Simulation summary

PBEsol ΔSCF on HSE06 geometries run on amorphous HfO2/amorphous InGa3Zn2O8 heterostructure, In atom (bonded to 5 O at 2.04 to 2.19 Å; 3.1 Å from the defect's centre; 3.4 Å into the amorphous InGa3Zn2O8 from the interface) at C on O's site with added H (charge +4; spin moment 1 μB; 1.0 Å into the amorphous InGa3Zn2O8 from the interface) in a stack (remark: atoms' shifts narrowly missed their lab check; one small model of the interface; includes a wider rearrangement of the stack; atoms move off their sites; a lower structure may be missing) finished: initial-state contribution to the In 3d core-level shift relative to the mean line position inside defect-free amorphous InGa3Zn2O8 = 0.54 eV, core-hole relaxation contribution to the In 3d chemical shift vs. the defect-free a-InGa3Zn2O8 interior average = -0.11 eV
r2SCAN ΔSCF run on diamond cubic Si (space group No. 227), (In_{Si}–In_{Si}) defect complex, charge 0, atom: In with 3 Si at 2.49 to 2.50 Å and 1 In at 3.00 Å, part of the defect (remark: such values missed their lab check, which had only other elements; one k-point can split like atoms by about 0.3 eV) finished: initial-state In 3d binding-energy shift with respect to the In_Si defect with charge -1 = 1.05 eV